First-principles data

## Al6PAs5 (C222), Sn substituting for As (site 1 of 3), 1 in 10
HSE06 hybrid DFT results
remark: doubtful
calculated widest band gap in the vicinity of the Fermi level: 0.775 eV
net spin magnetisation per cell: 0.999 μB

## Cl6 Mn1 Ni1 (P-31m), neutral interstitial hydrogen, 24-atom cell
rVV10 results
calculated widest band gap in the vicinity of the Fermi level: 0.386 eV
calculated occupied-unoccupied gap: 0.386 eV